Calculated properties

cubic InP in F-43m, Hf_In, charge +1, no free-carrier scattering, 1e20 defects/cm³
functional: PBEsol (partly with r2SCAN force constants) + T-matrix and Boltzmann transport
remark: the same calculation in r2SCAN missed its lab check on dopants that give free carriers
mode-averaged phonon scattering rate at 0.5 THz due solely to defect-induced mass disorder: 0.020 ns⁻¹
mode-averaged phonon scattering rate at 1 THz due solely to defect-induced mass disorder: 0.67 ns⁻¹
mode-averaged phonon scattering rate at 1.5 THz due solely to defect-induced mass disorder: 18 ns⁻¹
mode-averaged phonon scattering rate at 2 THz due solely to defect-induced mass disorder: 13 ns⁻¹
mode-averaged phonon scattering rate at 3 THz due solely to defect-induced mass disorder: 1.5 ns⁻¹

cubic C in Fd-3m, Ce_C, charge +2, no free-carrier scattering, 1e20 defects/cm³
functional: r2SCAN + T-matrix and Boltzmann transport
remark: this method missed its lab check on dopants that give free carriers
mode-averaged phonon scattering rate at 4 THz due solely to defect-induced mass disorder: 10 ns⁻¹
mode-averaged phonon scattering rate at 6 THz due solely to defect-induced mass disorder: 310 ns⁻¹
mode-averaged phonon scattering rate at 8 THz due solely to defect-induced mass disorder: 600 ns⁻¹
mode-averaged phonon scattering rate at 12 THz due solely to defect-induced mass disorder: 90 ns⁻¹
mode-averaged phonon scattering rate at 16 THz due solely to defect-induced mass disorder: 57 ns⁻¹
mode-averaged phonon scattering rate at 24 THz due solely to defect-induced mass disorder: 76 ns⁻¹

hexagonal GaN, Ge_Ga, charge +1, no free-carrier scattering, 1e20 defects/cm³
functional: PBEsol (partly with r2SCAN force constants) + T-matrix and Boltzmann transport
remark: the same calculation in r2SCAN missed its lab check on dopants that give free carriers
mode-averaged phonon scattering rate at 1 THz due solely to defect-induced mass disorder: 8.6e-05 ns⁻¹
mode-averaged phonon scattering rate at 1.5 THz due solely to defect-induced mass disorder: 0.00046 ns⁻¹
mode-averaged phonon scattering rate at 2 THz due solely to defect-induced mass disorder: 0.0016 ns⁻¹
mode-averaged phonon scattering rate at 3 THz due solely to defect-induced mass disorder: 0.010 ns⁻¹
mode-averaged phonon scattering rate at 4 THz due solely to defect-induced mass disorder: 0.070 ns⁻¹
mode-averaged phonon scattering rate at 6 THz due solely to defect-induced mass disorder: 0.22 ns⁻¹

alpha-Al₂O₃, F_O, charge -1, F relaxed off the site, like an interstitial beside a vacancy, no free-carrier scattering, 1e20 defects/cm³
functional: r2SCAN + T-matrix and Boltzmann transport
remark: this method missed its lab check on dopants that give free carriers
mode-averaged phonon scattering rate at 2 THz due solely to defect-induced mass disorder: 0.00084 ns⁻¹
mode-averaged phonon scattering rate at 3 THz due solely to defect-induced mass disorder: 0.0043 ns⁻¹
mode-averaged phonon scattering rate at 4 THz due solely to defect-induced mass disorder: 0.014 ns⁻¹
mode-averaged phonon scattering rate at 6 THz due solely to defect-induced mass disorder: 0.080 ns⁻¹
mode-averaged phonon scattering rate at 8 THz due solely to defect-induced mass disorder: 0.22 ns⁻¹
mode-averaged phonon scattering rate at 12 THz due solely to defect-induced mass disorder: 5.8 ns⁻¹

diamond-cubic Ge, Cd_Ge, charge -2, no free-carrier scattering, 1e20 defects/cm³
functional: PBEsol (partly with r2SCAN force constants) + T-matrix and Boltzmann transport
remark: the same calculation in r2SCAN missed its lab check on dopants that give free carriers; the host's gap nearly or wholly closes in this functional; sensitive to a small gap between the defect's levels
mode-averaged phonon scattering rate at 0.5 THz due solely to defect-induced mass disorder: 0.0044 ns⁻¹
mode-averaged phonon scattering rate at 1 THz due solely to defect-induced mass disorder: 0.092 ns⁻¹
mode-averaged phonon scattering rate at 1.5 THz due solely to defect-induced mass disorder: 1.1 ns⁻¹
mode-averaged phonon scattering rate at 2 THz due solely to defect-induced mass disorder: 8.5 ns⁻¹
mode-averaged phonon scattering rate at 3 THz due solely to defect-induced mass disorder: 6.0 ns⁻¹
mode-averaged phonon scattering rate at 4 THz due solely to defect-induced mass disorder: 2.2 ns⁻¹

4H-SiC, Mo_Si, 4H polytype, quasi-cubic (k) Si site, charge +2, no free-carrier scattering, 1e20 defects/cm³
functional: HSE06 (partly with r2SCAN force constants) + T-matrix and Boltzmann transport
remark: the same calculation in r2SCAN missed its lab check on dopants that give free carriers; from a small supercell, whose images affect the defect strongly
mode-averaged phonon scattering rate at 2 THz due solely to defect-induced mass disorder: 0.50 ns⁻¹
mode-averaged phonon scattering rate at 3 THz due solely to defect-induced mass disorder: 3.5 ns⁻¹
mode-averaged phonon scattering rate at 4 THz due solely to defect-induced mass disorder: 19 ns⁻¹
mode-averaged phonon scattering rate at 6 THz due solely to defect-induced mass disorder: 320 ns⁻¹
mode-averaged phonon scattering rate at 8 THz due solely to defect-induced mass disorder: 91 ns⁻¹
mode-averaged phonon scattering rate at 12 THz due solely to defect-induced mass disorder: 60 ns⁻¹

bixbyite In2O3 in Ia-3, Ta on In's site, C2-symmetric In site, charge +2, no free-carrier scattering, 1e20 defects/cm³
functional: HSE06 (partly with r2SCAN force constants) + T-matrix and Boltzmann transport
remark: the same calculation in r2SCAN missed its lab check on dopants that give free carriers
mode-averaged phonon scattering rate at 0.5 THz due solely to defect-induced mass disorder: 0.0050 ns⁻¹
mode-averaged phonon scattering rate at 1 THz due solely to defect-induced mass disorder: 0.086 ns⁻¹
mode-averaged phonon scattering rate at 1.5 THz due solely to defect-induced mass disorder: 0.53 ns⁻¹
mode-averaged phonon scattering rate at 2 THz due solely to defect-induced mass disorder: 2.4 ns⁻¹
mode-averaged phonon scattering rate at 3 THz due solely to defect-induced mass disorder: 19 ns⁻¹
mode-averaged phonon scattering rate at 4 THz due solely to defect-induced mass disorder: 23 ns⁻¹

w-AlN, Au_Al, charge -2, no free-carrier scattering, 1e20 defects/cm³
functional: r2SCAN + T-matrix and Boltzmann transport
remark: this method missed its lab check on dopants that give free carriers; rough, as an atom is too loosely held to be harmonic
mode-averaged phonon scattering rate at 2 THz due solely to defect-induced mass disorder: 8.9 ns⁻¹
mode-averaged phonon scattering rate at 3 THz due solely to defect-induced mass disorder: 180 ns⁻¹
mode-averaged phonon scattering rate at 4 THz due solely to defect-induced mass disorder: 510 ns⁻¹
mode-averaged phonon scattering rate at 6 THz due solely to defect-induced mass disorder: 84 ns⁻¹
mode-averaged phonon scattering rate at 8 THz due solely to defect-induced mass disorder: 56 ns⁻¹
mode-averaged phonon scattering rate at 12 THz due solely to defect-induced mass disorder: 76 ns⁻¹